MoSSe/SnS2 bilayer by r²SCAN+rVV10 with HSE06 band edges -> CBO (top layer relative to the bottom layer) 1.243 eV
GeS monolayer on a Ru(0001) electrode by r²SCAN+rVV10 (remark: the sheet didn't stay whole) -> unrelaxed work of separation W_sep 1.923 J m⁻², interfacial separation d_int 2.177 Å, contact work function 5.212 eV, change in E_vac after adding the 2D layer -1.135 eV